DFT results

bare (110)-oriented InP surface, recoil ejection of P from the surface, single trajectory, 6.967 eV given to the P 0.01 Å lower than the top atom of the slab (3 P-In bonds to the surface), directed 50° off the outward normal along a random unobstructed azimuth, 1.47 nm² lateral cell, 0 K; r2SCAN molecular dynamics; magnetic moment within the P's atomic spheres (at 127.93 fs): 1.18 μB
adsorbate-free W(110), surface W atom (bonded to H and 10 W, and to 2 C and Ru of the adsorbate; 0.3 Å above the adsorbate-free surface's top heavy atom) beside intact adsorbed RuCpEt(CO)2, surface concentration Γ = 0.88 nm⁻²; r2SCAN ΔSCF on r2SCAN+rVV10 geometries (remark: its lab check passed, but had no case like this); core-level W 4f7/2 binding energy (from the Fermi level, calibrated to one measured line): 31.69 eV; core-level W 4f7/2 binding-energy shift (relative to the substrate's own line): 0.30 eV; initial-state part of the W 4f7/2 shift (relative to the substrate's own line): 0.45 eV; final-state (screening) part of the W 4f7/2 shift (relative to the substrate's own line): -0.15 eV